{"formula": "amorphous In-Zn oxide (In:Zn = 5:1)", "case": "In atom (bonded to 6 O; 2.89 Å from the defect) at interstitial H (charge +1; as a hydroxyl; nearest metals In at 2.6 Å, In at 2.8 Å, In at 2.9 Å, In at 2.9 Å and In at 3.1 Å)", "xc": "HSE06 on r2SCAN geometries", "remark": "such values missed their lab check, which had only other elements; a learned potential made the glass", "¹¹⁵In C_Q [MHz]": 214}
{"formula": "amorphous In-Ga-Zn oxide (In:Ga:Zn = 1:2:1)", "case": "In atom (bonded to 5 O and 1 H; to 6 O without the defect; 1.86 Å from the defect) at an O vacancy holding two H (charge 0; as two H on metals; the missing O was bonded to 2 In, 1 Ga and 1 Zn; nearest metals Zn at 2.1 Å, In at 2.2 Å, Ga at 2.3 Å, In at 2.4 Å and In at 3.3 Å)", "xc": "LAK on r2SCAN geometries", "remark": "such values missed their lab check, which had only other elements; a learned potential made the glass", "¹¹⁵In C_Q [MHz]": 346}
{"formula": "a-InZnO (In:Zn = 1:2)", "case": "In atom (bonded to 4 O at 2.05 to 2.10 Å), pristine, quenched model 5", "xc": "LAK on r2SCAN geometries", "remark": "such values missed their lab check, which had only other elements; a learned potential made the glass", "¹¹⁵In C_Q [MHz]": -208}
{"formula": "amorphous InGaZnO_x (In/Ga/Zn molar ratio 4/2/3)", "case": "In atom (bonded to 5 O; to 6 O without the defect; 2.45 Å from the defect) at an O vacancy with one H 2.2 Å away (charge -1; as H on metal; the missing O was bonded to 1 In, 1 Ga and 2 Zn; the metals nearest to the vacant site are Zn at 1.4 Å, Ga at 1.5 Å, Zn at 2.0 Å, In at 2.4 Å and Zn at 3.4 Å)", "xc": "LAK on r2SCAN geometries", "remark": "such values missed their lab check, which had only other elements; a learned potential made the glass; it may ionize in a larger cell; metals trap two of the electrons, and in HSE06 such forms are almost never as stable as charge +1; the sign means little, as η is near 1", "¹¹⁵In C_Q [MHz]": 270}
{"formula": "a-In₂O₃", "case": "In atom (bonded to 5 O; 2.76 Å from the defect) at interstitial H (charge -1; as H on metal; nearest metals In at 1.9 Å, In at 2.8 Å, In at 2.8 Å, In at 3.1 Å and In at 3.5 Å)", "xc": "r2SCAN", "remark": "such values missed their lab check, which had only other elements; a learned potential made the glass; usually not the lowest form at this charge", "¹¹⁵In C_Q [MHz]": 264, "electric-field-gradient (EFG) asymmetry η": 0.19}
{"formula": "a-InGaO (In:Ga = 1:1)", "case": "In atom (bonded to 5 O; 2.58 Å from the defect) at interstitial H (charge -1; as a hydroxyl; nearest metals Ga at 2.3 Å, Ga at 2.6 Å, In at 2.6 Å, Ga at 2.7 Å and In at 2.7 Å)", "xc": "HSE06 on r2SCAN geometries", "remark": "such values missed their lab check, which had only other elements; a learned potential made the glass; metals trap two of the electrons, and in HSE06 such forms are almost never as stable as charge +1; includes a lasting rearrangement of the glass", "¹¹⁵In C_Q [MHz]": -189}
{"formula": "amorphous InGaZnO_x (In/Ga/Zn molar ratio 2/3/1)", "case": "In atom (bonded to 6 O; 3.92 Å from the defect) at an O vacancy holding two H (charge 0; as two H on metals; the missing O was bonded to 1 In and 2 Ga; nearest metals In at 1.9 Å, Ga at 2.0 Å, Ga at 2.5 Å, Ga at 3.2 Å and Ga at 3.6 Å)", "xc": "LAK on r2SCAN geometries", "remark": "such values missed their lab check, which had only other elements; a learned potential made the glass; includes a lasting rearrangement of the glass", "¹¹⁵In C_Q [MHz]": 260}
{"formula": "amorphous In-Ga-Zn oxide (In:Ga:Zn = 2:1:2)", "case": "In atom (bonded to 6 O; 2.63 Å from the defect) at interstitial H (charge -1; as a hydroxyl; nearest metals Ga at 2.3 Å, Ga at 2.5 Å, Ga at 2.6 Å, Zn at 2.6 Å and In at 2.6 Å)", "xc": "LAK on r2SCAN geometries", "remark": "such values missed their lab check, which had only other elements; a learned potential made the glass; metals trap two of the electrons, and in HSE06 such forms are almost never as stable as charge +1; includes a lasting rearrangement of the glass", "¹¹⁵In C_Q [MHz]": 202}
{"formula": "amorphous InGaZnO_x (In/Ga/Zn molar ratio 10/1/1)", "case": "In atom (bonded to 5 O; 3.00 Å from the defect) at an O vacancy holding one H (charge -1; as H on metal; the missing O was bonded to 3 In; nearest metals In at 1.8 Å, In at 2.2 Å, In at 2.2 Å, In at 2.9 Å and In at 3.6 Å)", "xc": "r2SCAN", "remark": "such values missed their lab check, which had only other elements; a learned potential made the glass; it may ionize in a larger cell; metals trap two of the electrons, and in HSE06 such forms are almost never as stable as charge +1", "¹¹⁵In C_Q [MHz]": -93, "electric-field-gradient (EFG) asymmetry η": 0.41}
{"formula": "amorphous In-Ga-Zn oxide (In:Ga:Zn = 3:2:1)", "case": "In atom (bonded to 5 O; to 6 O without the defect; 2.14 Å from the defect) at an O vacancy (charge 0; the missing O was bonded to 3 In and 1 Ga; nearest metals In at 1.9 Å, In at 2.1 Å, In at 2.4 Å, Ga at 2.4 Å and Ga at 3.7 Å)", "xc": "LAK on r2SCAN geometries", "remark": "such values missed their lab check, which had only other elements; a learned potential made the glass; it may ionize in a larger cell", "¹¹⁵In C_Q [MHz]": 220}
{"formula": "amorphous In-Ga-Zn oxide (In:Ga:Zn = 2:1:3)", "case": "In atom (bonded to 5 O; 3.78 Å from the defect) at an O vacancy (charge +2; the missing O was bonded to 1 Ga and 3 Zn; nearest metals Zn at 2.2 Å, Ga at 2.2 Å, Zn at 2.2 Å, Zn at 2.6 Å and Ga at 3.2 Å)", "xc": "LAK on r2SCAN geometries", "remark": "such values missed their lab check, which had only other elements; a learned potential made the glass; includes a lasting rearrangement of the glass", "¹¹⁵In C_Q [MHz]": -153}
{"formula": "amorphous InGaZnO_x (In/Ga/Zn molar ratio 3/1/1)", "case": "In atom (bonded to 5 O; 3.92 Å from the defect) at interstitial H (charge +1; as a hydroxyl; nearest metals Zn at 2.4 Å, In at 2.6 Å, In at 2.7 Å, In at 2.8 Å and In at 3.4 Å)", "xc": "r2SCAN", "remark": "such values missed their lab check, which had only other elements; a learned potential made the glass", "¹¹⁵In C_Q [MHz]": 280, "electric-field-gradient (EFG) asymmetry η": 0.34}
{"formula": "a-InZnO (In:Zn = 2:1)", "case": "In atom (bonded to 6 O at 2.09 to 2.43 Å), pristine, quenched model 3", "xc": "r2SCAN with semicore states", "remark": "such values missed their lab check, which had only other elements; a learned potential made the glass", "¹¹⁵In C_Q [MHz]": 317}
{"formula": "amorphous InGaZnO_x (In/Ga/Zn molar ratio 4/1/1)", "case": "In atom (bonded to 5 O; 3.62 Å from the defect) at interstitial H (charge +1; as a hydroxyl; nearest metals Zn at 2.3 Å, Ga at 2.5 Å, In at 2.6 Å, In at 3.4 Å and In at 3.4 Å)", "xc": "HSE06 on r2SCAN geometries", "remark": "such values missed their lab check, which had only other elements; a learned potential made the glass; includes a lasting rearrangement of the glass", "¹¹⁵In C_Q [MHz]": -280}
{"formula": "amorphous InGaZnO_x (In/Ga/Zn molar ratio 1/1/2)", "case": "In atom (bonded to 6 O; 3.90 Å from the defect) at an O vacancy (charge +2; the missing O was bonded to 2 In and 2 Zn; nearest metals Zn at 2.3 Å, In at 2.3 Å, In at 2.3 Å, Zn at 2.8 Å and Zn at 3.2 Å)", "xc": "LAK on r2SCAN geometries", "remark": "such values missed their lab check, which had only other elements; a learned potential made the glass", "¹¹⁵In C_Q [MHz]": -179}
{"formula": "amorphous In-Zn oxide (In:Zn = 1:5)", "case": "In atom (bonded to 6 O; 3.75 Å from the defect) at an O vacancy holding one H (charge -1; as H on metal; the missing O was bonded to 1 In and 3 Zn; nearest metals Zn at 1.7 Å, Zn at 1.9 Å, In at 2.1 Å, Zn at 2.6 Å and Zn at 2.9 Å)", "xc": "HSE06 on r2SCAN geometries", "remark": "such values missed their lab check, which had only other elements; a learned potential made the glass; it may ionize in a larger cell; metals trap two of the electrons, and in HSE06 such forms are almost never as stable as charge +1", "¹¹⁵In C_Q [MHz]": -189}
{"formula": "amorphous InGaZnO₄ cooled from the melt at 3 K/ps", "case": "In atom (bonded to 5 O; 3.16 Å from the defect) at an O vacancy (charge +2; the missing O was bonded to 1 In and 1 Ga; nearest metals In at 2.3 Å, Zn at 2.9 Å, Ga at 3.1 Å, In at 3.2 Å and In at 3.3 Å)", "xc": "r2SCAN", "remark": "such values missed their lab check, which had only other elements; a learned potential made the glass; includes a lasting rearrangement of the glass", "¹¹⁵In C_Q [MHz]": 235, "electric-field-gradient (EFG) asymmetry η": 0.58}
{"formula": "amorphous InGaZnO_x (In/Ga/Zn molar ratio 1/4/1)", "case": "In atom (bonded to 6 O at 2.11 to 2.48 Å), pristine, quenched model 7", "xc": "r2SCAN with semicore states", "remark": "such values missed their lab check, which had only other elements; a learned potential made the glass", "¹¹⁵In C_Q [MHz]": 218}
{"formula": "amorphous InGaZnO_x (In/Ga/Zn molar ratio 1/3/2)", "case": "In atom (bonded to 6 O; 3.93 Å from the defect) at interstitial H (charge -1; as a hydroxyl; nearest metals Ga at 2.5 Å, Zn at 2.5 Å, Zn at 2.6 Å, Ga at 2.7 Å and In at 2.9 Å)", "xc": "r2SCAN", "remark": "such values missed their lab check, which had only other elements; a learned potential made the glass; metals trap two of the electrons, and in HSE06 such forms are almost never as stable as charge +1; includes a lasting rearrangement of the glass", "¹¹⁵In C_Q [MHz]": -76, "electric-field-gradient (EFG) asymmetry η": 0.67}
{"formula": "a-InGaO (In:Ga = 2:1)", "case": "In atom (bonded to 6 O; 3.63 Å from the defect) at an O vacancy with one H 2.6 Å away (charge -1; as H on metal; the missing O was bonded to 3 In and 1 Ga; the metals nearest to the vacant site are In at 1.7 Å, Ga at 2.2 Å, In at 2.2 Å, Ga at 2.5 Å and Ga at 3.5 Å)", "xc": "r2SCAN", "remark": "such values missed their lab check, which had only other elements; a learned potential made the glass; metals trap two of the electrons, and in HSE06 such forms are almost never as stable as charge +1; the sign means little, as η is near 1", "¹¹⁵In C_Q [MHz]": -77, "electric-field-gradient (EFG) asymmetry η": 0.98}
{"formula": "amorphous In-Ga-Zn oxide (In:Ga:Zn = 1:3:6)", "case": "In atom (bonded to 5 O; 3.49 Å from the defect) at interstitial H (charge -1; as H on metal; nearest metals Zn at 1.7 Å, Zn at 1.7 Å, Ga at 2.9 Å, Zn at 3.1 Å and Ga at 3.4 Å)", "xc": "r2SCAN", "remark": "such values missed their lab check, which had only other elements; a learned potential made the glass; usually not the lowest form at this charge", "¹¹⁵In C_Q [MHz]": -153, "electric-field-gradient (EFG) asymmetry η": 0.43}
{"formula": "amorphous InGaZnO_x (In/Ga/Zn molar ratio 1/1/4)", "case": "In atom (bonded to 5 O; 3.29 Å from the defect) at interstitial H (charge -1; as H on metal; nearest metals Zn at 1.7 Å, In at 2.0 Å, Zn at 2.8 Å, In at 3.3 Å and Zn at 3.4 Å)", "xc": "r2SCAN", "remark": "such values missed their lab check, which had only other elements; a learned potential made the glass; usually not the lowest form at this charge; the sign means little, as η is near 1", "¹¹⁵In C_Q [MHz]": -170, "electric-field-gradient (EFG) asymmetry η": 0.97}